* LiSeO3F (C2/m): HSE06+D3(BJ) ΔEf -1.32 eV atom⁻¹
* Mg3Rh4Al (P4/mmm): r2SCAN+D3(BJ)-ATM+SOC ΔEf -0.68 eV atom⁻¹
* SrMoIr (P4/nmm): PET-OMAD-S (machine-learned potential) ΔEf -0.02 eV atom⁻¹
* Sr3Mg2As4 (C2/m): PET-OMat-S (machine-learned potential) ΔEf -0.97 eV atom⁻¹
* Cu2ZnSiSSe3 (Cm): r2SCAN-L ΔEf -0.48 eV atom⁻¹
* Ir6Cd3Al2Ga (Cmmm): HSE06 ΔEf -0.44 eV atom⁻¹
* LiInGe2O6 (R3): r2SCAN ΔEf -1.82 eV atom⁻¹
* Hf2CCd (R3m): HSE06 (remark: doubtful: it includes the strain energy of another functional's geometry) ΔEf -0.62 eV atom⁻¹
* CSi2 (C2/m): HSE06 (remark: doubtful: it includes the strain energy of another functional's geometry) ΔEf 0.26 eV atom⁻¹
* IrRu (R-3m): LDA ΔEf -0.01 eV atom⁻¹
* Sc3PdNi2 (P4/mmm): vdW-DF ΔEf -0.66 eV atom⁻¹
* Ga2Al2BN5 (R3m): HSE06 ΔEf -0.84 eV atom⁻¹
* ScAgIn2 (Fm-3m): rSCAN ΔEf -0.24 eV atom⁻¹
* Ga2ZnSnN4 (Pm): MACE-MPA-0+D3(BJ) (machine-learned potential) ΔEf -0.33 eV atom⁻¹
* BaSr2In (I4/mmm): HSE06 ΔEf -0.25 eV atom⁻¹
* MgLuAlO4 (Imma): PBEsol ΔEf -3.05 eV atom⁻¹